First-principles data

According to r2SCAN, a Zn atom (neighbours O at 1.92, 1.96, 2.00 and 2.33 Å; nearest metal Zn at 2.93 Å; 1.73 Å from the defect) at an O vacancy (charge +1; the missing O was bonded to 1 In and 2 Zn; nearest metals Zn at 1.7 Å, In at 1.9 Å, Zn at 2.3 Å, In at 3.3 Å and Zn at 3.3 Å) in amorphous InGaZnO4 (cooled at 270 K/ps) (remark: not checked against measurements; a learned potential made the glass; it may ionize in a larger cell; the isotropic part lacks core polarization; this form is never the stable one in HSE06) has an isotropic HFCC of ⁶⁷Zn of 53.9 MHz, a ⁶⁷Zn hyperfine principal value (smallest in magnitude) of 48.7 MHz, a principal value of A(⁶⁷Zn) with the second-largest magnitude of 51.1 MHz and a ⁶⁷Zn hyperfine coupling Azz (largest-magnitude principal value) of 61.8 MHz.

According to HSE06 on r2SCAN geometries, a Zn atom (neighbours O at 1.95, 1.96 and 1.97 Å; nearest metal Zn at 2.84 Å; 2.08 Å from the defect) with the most spin in its sphere at an O vacancy (charge +1; the missing O was bonded to 4 Zn; nearest metals Zn at 1.9 Å, Zn at 2.1 Å, Zn at 2.3 Å, Zn at 3.1 Å and In at 3.5 Å) in amorphous mixed oxide of indium, gallium and zinc in the atomic proportions 1:1:4 (remark: not checked against measurements; a learned potential made the glass; the isotropic part lacks core polarization; this form is never the stable one in HSE06) has an isotropic HFCC of ⁶⁷Zn of 253 MHz, a ⁶⁷Zn hyperfine principal value (smallest in magnitude) of 243 MHz, a principal value of A(⁶⁷Zn) with the second-largest magnitude of 243 MHz and a ⁶⁷Zn hyperfine coupling Azz (largest-magnitude principal value) of 272 MHz.

At the r2SCAN level, a Zn atom (neighbours O at 1.97, 1.97 and 2.27 Å; nearest metal Zn at 2.62 Å; 1.92 Å from the defect) with the most spin in its sphere at an O vacancy holding one H (charge 0; as H on metal; the missing O was bonded to 4 Zn; nearest metals Zn at 1.9 Å, Zn at 1.9 Å, Zn at 1.9 Å, Zn at 2.7 Å and Zn at 2.9 Å) in Ga-Zn-O in the amorphous phase (Ga:Zn at. ratio 1:5) (remark: not checked against measurements; a learned potential made the glass; it may ionize in a larger cell; the isotropic part lacks core polarization; this form is never the stable one in HSE06) shows an isotropic HFCC of ⁶⁷Zn of 372 MHz, a ⁶⁷Zn hyperfine principal value (smallest in magnitude) of 361 MHz, a principal value of A(⁶⁷Zn) with the second-largest magnitude of 365 MHz and a ⁶⁷Zn hyperfine coupling Azz (largest-magnitude principal value) of 391 MHz.

At the LAK on r2SCAN geometries level, a Zn atom (neighbours O at 1.86 and 1.89 Å; nearest metal Ga at 2.79 Å; 1.39 Å from the defect) at an O vacancy holding one H (charge 0; as H on metal; the missing O was bonded to 2 Ga and 1 Zn; nearest metals Zn at 1.4 Å, Ga at 1.9 Å, Ga at 2.3 Å, Zn at 3.1 Å and Zn at 3.7 Å) in amorphous mixed oxide of indium, gallium and zinc in the atomic proportions 1:3:2 (remark: not checked against measurements; a learned potential made the glass; the isotropic part lacks core polarization; this form is never the stable one in HSE06) shows an isotropic HFCC of ⁶⁷Zn of 171 MHz, a ⁶⁷Zn hyperfine principal value (smallest in magnitude) of 157 MHz, a principal value of A(⁶⁷Zn) with the second-largest magnitude of 165 MHz and a ⁶⁷Zn hyperfine coupling Azz (largest-magnitude principal value) of 191 MHz.